Computed values

Calculations on a nanosheet of monoclinic ZrHf2S3Se3 (space group Cm, #8) (thickness of 2 layers) with PET-OMAD-S+D3(BJ) (machine-learned potential) yield a cleavage energy E_cl of 0.7 J m⁻².